With linear response in PBEsol, we obtain for SrPtSb (P-6m2) an electron-phonon coupling λ of 0.55.
With linear response in r²SCAN, we obtain for SrRh2BP (#129) an electron-phonon coupling λ of 0.53.